| Formula | Symmetry | Theory | Bulk modulus [GPa] |
|---|---|---|---|
| Mo5Pt2W | #115 | PET-OMat-S (machine-learned potential) | 252 |